DFT results

With DFT-PBEsol, we obtain for the neutral point defect V_Re (site 3 of 4) in Re8USc3 in P3m1 (supercell of 36 atoms) a DOS within ~0.4 eV of E_F of 1.150 states/eV per atom, an electron spin polarization in an energy window around E_F of 12.35 %, a total magnetization of the cell of 3.591 Bohr magnetons and a largest local spin magnetic moment μ_spin of 0.941 Bohr magnetons.
With SCAN, we obtain for the neutral point defect B_i in AlV2 in I4/mmm (27-atom simulation cell, Al-rich chemical potentials) (remark: doubtful: it includes the strain energy of another functional's geometry) a formation energy E_f of 0.71 eV.
Calculations on the neutral point defect V_La (16-fold site) in Ag2Pt7La3 in C2/m (36-atom host supercell, chemical potentials taken from the elemental phases) with DFT-r2SCAN yield a formation energy E_f of 2.46 eV.
Calculations on the neutral point defect Li_i in Al4As3Sb in P3m1 (64-atom host supercell, chemical potentials taken from the elemental phases) with PET-MAD-S 1.6+D3(BJ) (machine-learned potential) yield a formation energy E_f of -0.60 eV.
With r2SCAN+D3(BJ), we obtain for the (100) surface of SnO2 in Pnma (9.2 Å film) (remark: doubtful: it includes the strain energy of another functional's geometry) a γ_surf of 1.11 J m⁻².
With DFT-PBEsol, we obtain for a neutral Sn interstitial in SrMg2Ag2Sn2 in R-3m (28-atom cell, from the pure elements) a formation energy E_f of 1.08 eV.
Calculations on CuAu4 in I4/m with PET-OMat-S (machine-learned potential) yield a modulus of rigidity (Hill average) of 11.89 GPa, a Hill Young's modulus E_H of 34.64 GPa, a Poisson's ratio (Voigt–Reuss–Hill average) of 0.457, a longitudinal wave speed c_L in a polycrystal of 2.989 km/s, a transverse wave speed c_T in a polycrystalline solid of 0.842 km/s and a Debye characteristic temperature from elastic data of 111.5 K.
Calculations on GaInS2 in C2/c with PET-OMAD-S (machine-learned potential) (remark: without LO-TO splitting) yield a highest-frequency Γ mode without LO–TO splitting of 373 cm-1.